Computed values

* (01$\bar{1}$)-oriented Cs$_8$Pb$_7$HgBr$_{24}$ surface (P$\bar{1}$): r²SCAN+rVV10 surface energy 0.2 J/m^2
* TbFe4P12 (Im-3), (310) surface, no spin: DFT-r2SCAN surface energy 1.7 J/m^2
* (110)-oriented Co$_8$Ge surface (I4/mmm): DFT-r2SCAN surface energy 2.0 J/m^2
* (111)-oriented Ta$_2$NiRhBe$_2$ surface (Cmcm), no spin: DFT-r2SCAN surface energy 2.6 J/m^2
* (110)-oriented Ag$_2$Al$_2$Te$_3$Se surface (C2): r²SCAN+rVV10 surface energy 0.5 J/m^2
* (001)-oriented Zr$_2$Fe$_2$GeSi surface (Pmma): DFT-r2SCAN surface energy 1.9 J/m^2
* (10$\bar{1}$4)-oriented MgHfO$_3$ surface (R$\bar{3}$): DFT-r2SCAN surface energy 1.2 J/m^2
* (11$\bar{2}$8)-oriented CaO surface (P6$_3$/mmc): DFT-r2SCAN surface energy 1.2 J/m^2 [measured: CaO (Fm-3m): mean surface energy 1.31 J/m² (heat of solution)]
* (301)-oriented Pd$_4$TlSb$_{12}$ surface (Im$\bar{3}$): DFT-r2SCAN surface energy 0.5 J/m^2
* Ba$_2$H$_3$(OH) (P2$_1$/m), (111) facet: r²SCAN+rVV10 surface energy 0.5 J/m^2
* (116)-oriented Y$_2$Zn$_4$HfO$_4$S$_5$ surface (P$\bar{4}$m2): DFT-r2SCAN surface energy 0.9 J/m^2
* (001)-oriented BiAlS$_3$ surface (Pm): r²SCAN+rVV10 surface energy 0.1 J/m^2
* (311)-oriented Ta$_3$W$_8$N$_{18}$ surface (Amm2): DFT-r2SCAN surface energy 2.4 J/m^2
* Na2AgAl13Te20 (P1), (01-1) surface: DFT-r2SCAN (remark: may be polar) surface energy 0.2 J/m^2
* (010)-oriented AgSc$_{31}$Se$_{32}$S$_{16}$ surface (C2/m): DFT-r2SCAN surface energy 0.5 J/m^2
* (109)-oriented TaAg$_6$Al$_2$ surface (I4/mmm): DFT-r2SCAN surface energy 1.1 J/m^2
* (110)-oriented Rb$_3$CuSi$_4$ surface (Pmmn): DFT-r2SCAN surface energy 0.3 J/m^2
* (110)-oriented ordered In$_{0.5}$Al$_{0.5}$Te surface (I4/mcm): DFT-r2SCAN (remark: may be polar) surface energy 0.4 J/m^2
* (01$\bar{1}$5)-oriented NaAgCl$_2$ surface (R$\bar{3}$m): DFT-r2SCAN surface energy 0.3 J/m^2
* TaS (P-6m2), (0001) surface: DFT-r2SCAN surface energy 0.6 J/m^2
* (001)-oriented AcRhSi$_3$ surface (Cmmm): DFT-r2SCAN surface energy 1.1 J/m^2
* (11$\bar{2}$3)-oriented SbTe$_2$ surface (R$\bar{3}$m): r²SCAN+D4 surface energy 0.2 J/m^2
* (001)-oriented Tl$_2$WO$_4$ surface (P$\bar{1}$): r²SCAN+rVV10 surface energy 0.3 J/m^2
* (3$\bar{2}$$\bar{1}$2)-oriented Hf$_6$Rh$_7$As$_3$Te$_4$ surface (R3): DFT-r2SCAN (remark: may be polar) surface energy 1.4 J/m^2